First-principles data

According to HSE03, TaPt₃Se₈ (space group C2/m) (+1.6% uniaxial strain along [001], other dimensions held) has an average DOS within approximately ±0.4 eV of the Fermi level of 0.226 states/eV per atom.
According to r²SCAN, ZrNbW₄Cr₂N₄ (space group I4mm) (-1.2% uniaxial strain along [001]) has an average DOS within approximately ±0.4 eV of the Fermi level of 0.336 states/eV per atom, a total energy per atom referenced to zero strain of 2.602 meV/atom and a tension-positive uniaxial stress of -5.908 GPa.
At the GGA-PBEsol level, Zr₂MnCu (space group Immm) shows an average DOS within approximately ±0.4 eV of the Fermi level of 0.882 states/eV per atom.
At the GGA-PBEsol level, LaRuIrAsP (space group Imm2) shows an average DOS within approximately ±0.4 eV of the Fermi level of 0.531 states/eV per atom and an energy relative to the C2221 ordering of -5.534 meV/atom.
At the HISS level, Y₂ScZn₆Al₆ (space group Fmmm) shows an average DOS within approximately ±0.4 eV of the Fermi level of 0.205 states/eV per atom.
According to r2SCAN+rVV10, MoSn₄S₈Se₂ (space group P3m1) has an average DOS within approximately ±0.4 eV of the Fermi level of 0.164 states/eV per atom.
According to r²SCAN, VCrB₂ (space group Pm) has an average DOS within approximately ±0.4 eV of the Fermi level of 0.498 states/eV per atom and an energy relative to the C2/m ordering of -8.017 meV/atom.
According to r2SCAN+D3(BJ), AgTe2O5 (space group C2/c) (+0.8% biaxial strain in the (001) plane) has an average DOS within approximately ±0.4 eV of the Fermi level of 0.248 states/eV per atom, a total energy per atom referenced to zero strain of 0.509 meV/atom and an average in-plane stress (tensile positive) of 0.809 GPa.
At the optPBE-vdW level, La₆CuAuAl₆Si₄ (space group P-62m) (+4.5% biaxial strain in the (0001) plane) shows an average DOS within approximately ±0.4 eV of the Fermi level of 0.506 states/eV per atom.
At the r²SCAN level, ZrVPt₂Se₈ (space group P2/m) shows an average DOS within approximately ±0.4 eV of the Fermi level of 0.332 states/eV per atom, a spin polarization ratio near the Fermi energy of 39.78 % and a maximum local spin moment of 1.533 Bohr magnetons.
At the r2SCAN+D3(BJ) level, phosphorus(V) iodide (space group P4/nmm) (remark: doubtful) shows an average DOS within approximately ±0.4 eV of the Fermi level of 0.661 states/eV per atom.
According to GGA-PBEsol, Sr₂Co₂In (space group Immm) (no spin) has an average DOS within approximately ±0.4 eV of the Fermi level of 1.234 states/eV per atom and an E − E(FM start) of 38.94 meV per Co atom.
According to BEEF-vdW, Pd₈Sn₂Bi (space group C2/m) (-0.8% uniaxial strain along [100]) has an average DOS within approximately ±0.4 eV of the Fermi level of 0.450 states/eV per atom.
At the GGA-PBEsol level, Zr₂WHf₂C₅ (space group R-3m) (on the lattice of Zr2WTi2C5) shows an average DOS within approximately ±0.4 eV of the Fermi level of 0.222 states/eV per atom.
At the r²SCAN level, Ta2NiSi3 (space group Fmmm) shows an average DOS within approximately ±0.4 eV of the Fermi level of 0.451 states/eV per atom.
According to GGA-PBEsol, Pt₂Ag (space group Cmcm) (remark: doubtful: it relaxed to a cell whose proportions differ from the given one's by over 8%) has an average DOS within approximately ±0.4 eV of the Fermi level of 1.047 states/eV per atom and an energy relative to the I4/mmm ordering of 16.94 meV/atom.